DFT results

crystal; case; method; remark; result
a-InGaZnO (In:Ga:Zn = 1:3:6); "O atom (bonded to 1 Ga and 3 Zn; 3.75 Å from the defect) at interstitial H (charge +1; as a hydroxyl; nearest metals Ga at 2.5 Å, Zn at 2.6 Å, In at 3.0 Å, Zn at 3.0 Å and Zn at 3.1 Å)"; LAK on r2SCAN geometries; "such values missed their lab check; a learned potential made the glass"; ¹⁷O quadrupole coupling constant (C_Q) -1.93 MHz
amorphous ternary oxide containing indium and zinc in a mole ratio of 1 to 1; "O atom (bonded to 4 In; 3.91 Å from the defect) at an O vacancy (charge +2; the missing O was bonded to 2 In and 2 Zn; nearest metals In at 2.1 Å, In at 2.2 Å, Zn at 2.4 Å, Zn at 2.7 Å and Zn at 3.3 Å)"; HSE06 on r2SCAN geometries; "such values missed their lab check; a learned potential made the glass; the sign means little, as η is near 1"; ¹⁷O quadrupole coupling constant (C_Q) 1.92 MHz
a-InGaZnO (In:Ga:Zn = 3:2:1); "O atom (bonded to 2 In and 1 Zn; 2.81 Å from the defect) at an O vacancy with one H 3.5 Å away (charge -1; as H on metal; the missing O was bonded to 1 Ga and 3 Zn; the metals nearest to the vacant site are Zn at 1.5 Å, Ga at 1.7 Å, Zn at 2.0 Å, In at 3.3 Å and Ga at 3.5 Å)"; r²SCAN; "such values missed their lab check; a learned potential made the glass; metals trap two of the electrons, and in HSE06 such forms are almost never as stable as charge +1"; "¹⁷O quadrupole coupling constant (C_Q) 5.51 MHz; EFG asymmetry parameter η 0.15"
amorphous Ga₂O₃; "O atom (bonded to 3 Ga; 2.56 Å from the defect) at an O vacancy holding one H (charge +1; as H on metal; the missing O was bonded to 3 Ga; nearest metals Ga at 1.9 Å, Ga at 2.0 Å, Ga at 2.4 Å, Ga at 2.8 Å and Ga at 3.6 Å)"; LAK on r2SCAN geometries; "such values missed their lab check; a learned potential made the glass"; ¹⁷O quadrupole coupling constant (C_Q) 6.04 MHz
a-InGaZnO (In:Ga:Zn = 2:1:3); "O atom (bonded to 4 In; 2.90 Å from the defect) at interstitial H (charge -1; as H on metal; nearest metals Zn at 1.7 Å, In at 1.8 Å, Zn at 2.7 Å, Zn at 2.8 Å and Zn at 3.0 Å)"; HSE06 on r2SCAN geometries; "such values missed their lab check; a learned potential made the glass; usually not the lowest form at this charge; includes a lasting rearrangement of the glass"; ¹⁷O quadrupole coupling constant (C_Q) 1.96 MHz
amorphous In-Zn oxide (In:Zn = 2:1); O atom (bonded to 1 In and 2 Zn at 1.92 to 2.08 Å), defect-free, quenched sample 4; LAK on r2SCAN geometries; "such values missed their lab check; a learned potential made the glass"; ¹⁷O quadrupole coupling constant (C_Q) 3.89 MHz
amorphous ternary oxide containing indium and gallium in a mole ratio of 1 to 1; "O atom (bonded to 2 In and 1 Ga; 2.83 Å from the defect) at an O vacancy holding two H (charge 0; as two H on metals; the missing O was bonded to 3 Ga; nearest metals Ga at 1.6 Å, Ga at 2.1 Å, Ga at 2.4 Å, In at 3.3 Å and Ga at 3.4 Å)"; r²SCAN; "such values missed their lab check; a learned potential made the glass; includes a lasting rearrangement of the glass; the sign means little, as η is near 1"; "¹⁷O quadrupole coupling constant (C_Q) 4.32 MHz; EFG asymmetry parameter η 0.93"
amorphous In-Ga-Zn oxide (In:Ga:Zn = 2:1:1); O atom (bonded to 3 In and 1 Ga at 1.92 to 2.36 Å), defect-free, quenched sample 8; LAK on r2SCAN geometries; "such values missed their lab check; a learned potential made the glass; the sign means little, as η is near 1"; ¹⁷O quadrupole coupling constant (C_Q) -3.31 MHz
amorphous In-Ga oxide (In:Ga = 1:2); "O atom (bonded to 2 In and 2 Ga; 3.14 Å from the defect) at an O vacancy (charge +2; the missing O was bonded to 2 In and 2 Ga; nearest metals Ga at 2.3 Å, In at 2.4 Å, Ga at 2.4 Å, In at 2.4 Å and Ga at 3.3 Å)"; r²SCAN; "such values missed their lab check; a learned potential made the glass"; "¹⁷O quadrupole coupling constant (C_Q) -2.60 MHz; EFG asymmetry parameter η 0.48"
amorphous In-Ga-Zn oxide (In:Ga:Zn = 1:2:1); O atom (bonded to 1 In and 2 Ga at 1.85 to 2.22 Å), defect-free, quenched sample 7; LAK on r2SCAN geometries; "such values missed their lab check; a learned potential made the glass"; ¹⁷O quadrupole coupling constant (C_Q) 5.31 MHz
amorphous ternary oxide containing gallium and zinc in a mole ratio of 5 to 1; "O atom (bonded to 2 Ga and 1 Zn; 3.25 Å from the defect) at interstitial H (charge -1; as a hydroxyl; nearest metals Ga at 2.3 Å, Ga at 2.4 Å, Ga at 2.4 Å, Zn at 2.7 Å and Ga at 3.1 Å)"; LAK on r2SCAN geometries; "such values missed their lab check; a learned potential made the glass; metals trap two of the electrons; includes a lasting rearrangement of the glass"; ¹⁷O quadrupole coupling constant (C_Q) 5.10 MHz
a-InGaZnO (In:Ga:Zn = 2:1:2); "O atom (neighbours Ga at 1.93 Å (which has 4 O), Ga at 1.93 Å (4 O), Zn at 2.00 Å (4 O), Zn at 2.05 Å (2 O); 2.86 Å from the defect) at an O vacancy with one H 2.2 Å away (charge -1; as H on metal; the missing O was bonded to 2 In and 1 Zn; the metals nearest to the vacant site are Zn at 1.7 Å, In at 2.0 Å, In at 2.4 Å, Zn at 2.9 Å and Ga at 3.5 Å)"; r²SCAN; "such values missed their lab check; a learned potential made the glass; metals trap two of the electrons, and in HSE06 such forms are almost never as stable as charge +1"; "¹⁷O quadrupole coupling constant (C_Q) 1.47 MHz; EFG asymmetry parameter η 0.82"
a-InGaZnO (In:Ga:Zn = 10:1:1); "O atom (bonded to 4 In; 3.42 Å from the defect) at interstitial H (charge -1; as H on metal; nearest metals In at 1.9 Å, In at 2.0 Å, Zn at 2.5 Å, In at 3.0 Å and In at 3.6 Å)"; LAK on r2SCAN geometries; "such values missed their lab check; a learned potential made the glass; usually not the lowest form at this charge; the sign means little, as η is near 1"; ¹⁷O quadrupole coupling constant (C_Q) 2.52 MHz
a-InGaZnO (In:Ga:Zn = 1:4:1); "O atom (bonded to 3 Ga; 2.30 Å from the defect) at an O vacancy with one H 2.0 Å away (charge -1; as H on metal; the missing O was bonded to 1 In and 2 Ga; the metals nearest to the vacant site are Ga at 1.5 Å, In at 1.6 Å, Ga at 2.3 Å, Ga at 3.3 Å and Zn at 3.6 Å)"; LAK on r2SCAN geometries; "such values missed their lab check; a learned potential made the glass; metals trap two of the electrons, and in HSE06 such forms are almost never as stable as charge +1"; ¹⁷O quadrupole coupling constant (C_Q) 6.85 MHz
amorphous ternary oxide containing indium and gallium in a mole ratio of 1 to 5; "O atom (bonded to 2 In and 2 Ga; 2.68 Å from the defect) at interstitial H (charge +1; as a hydroxyl; nearest metals Ga at 2.3 Å, In at 2.4 Å, Ga at 2.5 Å, In at 2.7 Å and Ga at 2.8 Å)"; r²SCAN; "such values missed their lab check; a learned potential made the glass"; "¹⁷O quadrupole coupling constant (C_Q) -2.05 MHz; EFG asymmetry parameter η 0.67"
amorphous ternary oxide containing indium and zinc in a mole ratio of 1 to 2; "O atom (bonded to 1 In and 3 Zn; 3.09 Å from the defect) at an O vacancy (charge 0; the missing O was bonded to 2 In and 1 Zn; nearest metals Zn at 1.6 Å, In at 1.7 Å, In at 1.8 Å, In at 3.3 Å and Zn at 3.6 Å)"; HSE06 on r2SCAN geometries; "such values missed their lab check; a learned potential made the glass"; ¹⁷O quadrupole coupling constant (C_Q) -2.50 MHz